an O vacancy near the interface of GeO2 on Ge(001), 3.5 Å into the amorphous GeO2 from interface 2, at a site bonded to 2 Ge | hybrid DFT (HSE06) (remark: one site in one model; one charge is only metastable; this method missed its lab check) | Et − Ev (+2/+1), Ge -0.42 eV | (+2/+1) charge transition level below the CBM of Ge 1.08 eV | (+2/+1) charge transition level above the a-GeO₂ VBM 2.85 eV | trap level (+2/+1) below EC of a-GeO₂ 2.34 eV | Et − Ev (+2/0), Ge -0.69 eV | (+2/0) charge transition level below the CBM of Ge 1.36 eV
interstitial H near the interface of pseudomorphic Ge on Si(001), 2.7 Å into the Si from interface 1, bonded to 1 Ge + 1 Si at charge +1, bonded to 1 Si at charge -1 | hybrid DFT (HSE06) (remark: one site in one model; a metastable level; its depth differs with its charge; this method missed its lab check) | Et − Ev (+1/0), Ge 0.04 eV | (+1/0) charge transition level below the CBM of Ge 0.40 eV | Et − Ev (+1/0), Si 1.01 eV | (+1/0) charge transition level below the CBM of Si 0.12 eV
a Ge dangling bond (backed by three Ge) with N in place of the Ge near the interface of Al2O3 on Ge(001), 0.5 Å into the Ge from interface 2, the lower (001) face of Ge against Al2O3 | DFT (r2SCAN) (remark: one site in one model; one charge is only metastable; the same calculation in HSE06 missed its lab check) | Et − Ev (0/-1), Ge 0.29 eV
a Ge dangling bond (backed by two Ge and one O) near the interface of SiO2 on Ge(001), 0.6 Å into the Ge from interface 1 | DFT (r2SCAN) (remark: one site in one model; one charge is only metastable; the same calculation in HSE06 failed its lab check on Si and SiC) | Et − Ev (+1/0), Ge -0.15 eV | Et − Ev (+1/-1), Ge -0.17 eV | Et − Ev (0/-1), Ge -0.19 eV
Ge dangling bond (backed by two Ge and one O) with P in place of the Ge near the interface of HfO2 on Ge(001), 0.3 Å from the bottom HfO₂/Ge(001) interface (interface 2), on the Ge side | HISS (remark: one site in one model; one charge is only metastable; the same calculation in HSE06 missed its lab check) | Et − Ev (0/-1), Ge 1.21 eV